C26H20N2O2S4 (space group P-1)
functional: r²SCAN+rVV10
electrons per atom (filled shells, N 2p): 3.1
band centre from the valence band top (filled shells, N 2p): -6.70 eV
electrons per atom (filled shells, S 3p): 4.0
band centre from the valence band top (filled shells, S 3p): -3.18 eV

Li3Ce2YSe6 (space group C2/m)
functional: r²SCAN
electrons per atom (filled shells, Ce 5d): 1.8
electrons per atom (filled shells, Ce 4f): 1.2
band centre from the valence band top (filled shells, Ce 4f): -0.23 eV
electrons per atom (filled shells, Y 4d): 1.7
electrons per atom (filled shells, Se 4p): 4.8
band centre from the valence band top (filled shells, Se 4p): -2.86 eV

Rb2CaPuO6 (space group Fm-3m)
functional: r²SCAN
electrons per atom (filled shells, O 2p): 4.7
band centre from the valence band top (filled shells, O 2p): -1.72 eV

K4AuHI2 (space group P2/m)
functional: r²SCAN+rVV10
electrons per atom (filled shells, I 5p): 5.7
band centre from the valence band top (filled shells, I 5p): -1.43 eV

Y2CuAuGe2 (space group P3m1)
functional: r²SCAN
electrons per atom (filled shells, Ge 4s): 1.4
band centre from the Fermi level (filled shells, Ge 4s): -9.41 eV
electrons per atom (filled shells, Ge 4p): 3.3
band centre from the Fermi level (filled shells, Ge 4p): -3.23 eV

Li2SiF6 (space group P321)
functional: r²SCAN
electrons per atom (filled shells, Si 3p): 0.6
band centre from the valence band top (filled shells, Si 3p): -4.06 eV
electrons per atom (filled shells, F 2p): 5.7
band centre from the valence band top (filled shells, F 2p): -1.88 eV

NdPt4In (space group F-43m)
functional: r²SCAN
electrons per atom (filled shells, Nd 5d): 2.3
band centre from the Fermi level (filled shells, Nd 5d): -3.56 eV
electrons per atom (filled shells, Pt 5d): 9.0
band centre from the Fermi level (filled shells, Pt 5d): -3.46 eV
electrons per atom (filled shells, In 5s): 1.3
band centre from the Fermi level (filled shells, In 5s): -5.52 eV

Ba4Ga2O7 (space group P2_1/c)
functional: r²SCAN
electrons per atom (filled shells, O 2p): 5.2
band centre from the valence band top (filled shells, O 2p): -1.19 eV

MgZrMn2Ge2 (space group P4mm)
functional: r²SCAN
electrons per atom (filled shells, Zr 4d): 3.2
band centre from the Fermi level (filled shells, Zr 4d): -2.01 eV
electrons per atom (filled shells, Mn 3d): 5.7
band centre from the Fermi level (filled shells, Mn 3d): -2.65 eV
electrons per atom (filled shells, Ge 4s): 1.5
band centre from the Fermi level (filled shells, Ge 4s): -9.13 eV

Mg2Ni12Si7 (space group P-6)
functional: r²SCAN
electrons per atom (filled shells, Ni 3d): 8.9
band centre from the Fermi level (filled shells, Ni 3d): -2.60 eV
electrons per atom (filled shells, Si 3p): 3.2
band centre from the Fermi level (filled shells, Si 3p): -4.49 eV

Ba3VO5 (space group P4/ncc)
functional: r²SCAN+U
electrons per atom (filled shells, Ba 5p): 5.8
band centre from the valence band top (filled shells, Ba 5p): -13.05 eV
electrons per atom (filled shells, V 3d): 3.1
band centre from the valence band top (filled shells, V 3d): -4.36 eV
electrons per atom (filled shells, O 2p): 5.1
band centre from the valence band top (filled shells, O 2p): -4.01 eV

Ti3TaRh (space group C2/m)
functional: r²SCAN
electrons per atom (filled shells, Ti 3d): 2.9
band centre from the Fermi level (filled shells, Ti 3d): -1.59 eV
electrons per atom (filled shells, Ta 5d): 4.2
band centre from the Fermi level (filled shells, Ta 5d): -1.74 eV
electrons per atom (filled shells, Rh 4d): 8.3
band centre from the Fermi level (filled shells, Rh 4d): -3.37 eV

C12H12CoS (space group C2)
functional: r²SCAN+rVV10
electrons per atom (filled shells, Co 3d): 7.7
band centre from the valence band top (filled shells, Co 3d): -1.58 eV
electrons per atom (filled shells, C 2p): 3.1
electrons per atom (filled shells, H 1s): 0.7
band centre from the valence band top (filled shells, H 1s): -7.15 eV
electrons per atom (filled shells, S 3p): 4.3

LaInGeSe4 (space group P21)
functional: r²SCAN+rVV10
electrons per atom (filled shells, La 5d): 1.7
electrons per atom (filled shells, La 4f): 0.2
band centre from the valence band top (filled shells, La 4f): -1.59 eV
electrons per atom (filled shells, In 5s): 1.9
band centre from the valence band top (filled shells, In 5s): -2.85 eV
electrons per atom (filled shells, In 5p): 1.0

LiCoAs (space group P4/nmm)
functional: r²SCAN
electrons per atom (filled shells, Co 3d): 8.0
band centre from the Fermi level (filled shells, Co 3d): -2.19 eV
electrons per atom (filled shells, As 4s): 1.7
band centre from the Fermi level (filled shells, As 4s): -11.94 eV
electrons per atom (filled shells, As 4p): 4.0
band centre from the Fermi level (filled shells, As 4p): -4.08 eV

CaLa2YIr (space group P4/mmm)
functional: r²SCAN
electrons per atom (filled shells, La 5d): 2.3
band centre from the Fermi level (filled shells, La 5d): -1.80 eV
electrons per atom (filled shells, La 4f): 0.2
band centre from the Fermi level (filled shells, La 4f): -2.02 eV
electrons per atom (filled shells, Y 4d): 1.8
band centre from the Fermi level (filled shells, Y 4d): -1.68 eV

Sr2Au4ZnGe3 (space group P-4m2)
functional: r²SCAN
electrons per atom (filled shells, Au 5d): 9.7
band centre from the Fermi level (filled shells, Au 5d): -5.11 eV
electrons per atom (filled shells, Zn 3d): 10
band centre from the Fermi level (filled shells, Zn 3d): -7.68 eV
electrons per atom (filled shells, Ge 4s): 1.7
band centre from the Fermi level (filled shells, Ge 4s): -8.66 eV

Na2HgGaF8 (space group Cmmm)
functional: r²SCAN
electrons per atom (filled shells, Hg 5d): 9.5
band centre from the valence band top (filled shells, Hg 5d): -4.68 eV
electrons per atom (filled shells, Ga 4s): 0.4
band centre from the valence band top (filled shells, Ga 4s): -4.91 eV
electrons per atom (filled shells, Ga 4p): 0.5
band centre from the valence band top (filled shells, Ga 4p): -2.82 eV

ScHfSi2 (space group Amm2)
functional: r²SCAN
electrons per atom (filled shells, Sc 3d): 2.0
band centre from the Fermi level (filled shells, Sc 3d): -2.00 eV
electrons per atom (filled shells, Hf 5d): 3.3
band centre from the Fermi level (filled shells, Hf 5d): -2.45 eV
electrons per atom (filled shells, Si 3p): 3.0
band centre from the Fermi level (filled shells, Si 3p): -3.67 eV

V3MoFe2 (space group Cmmm)
functional: r²SCAN
electrons per atom (filled shells, V 3d): 3.9
band centre from the Fermi level (filled shells, V 3d): -2.15 eV
electrons per atom (filled shells, Mo 4d): 5.5
band centre from the Fermi level (filled shells, Mo 4d): -2.53 eV
electrons per atom (filled shells, Fe 3d): 6.7
band centre from the Fermi level (filled shells, Fe 3d): -2.95 eV

Mn2Ni5Ge (space group Pbam)
functional: r²SCAN
electrons per atom (filled shells, Mn 3d): 5.6
band centre from the Fermi level (filled shells, Mn 3d): -2.97 eV
electrons per atom (filled shells, Ni 3d): 8.9
band centre from the Fermi level (filled shells, Ni 3d): -2.27 eV
electrons per atom (filled shells, Ge 4s): 1.5
band centre from the Fermi level (filled shells, Ge 4s): -9.98 eV

Nb4CuC2S (space group P-6m2)
functional: r²SCAN
electrons per atom (filled shells, Nb 4d): 4.1
band centre from the Fermi level (filled shells, Nb 4d): -3.52 eV
electrons per atom (filled shells, Cu 3d): 9.6
band centre from the Fermi level (filled shells, Cu 3d): -2.97 eV
electrons per atom (filled shells, C 2p): 3.2
band centre from the Fermi level (filled shells, C 2p): -4.78 eV

BiMnVO5 (space group P-1)
functional: r²SCAN+U
electrons per atom (filled shells, V 3d): 2.9
band centre from the valence band top (filled shells, V 3d): -5.09 eV
electrons per atom (filled shells, O 2p): 4.9
band centre from the valence band top (filled shells, O 2p): -4.24 eV

MgHfPd2Bi2 (space group I-42d)
functional: r²SCAN
electrons per atom (filled shells, Bi 6p): 3.9
band centre from the Fermi level (filled shells, Bi 6p): -3.58 eV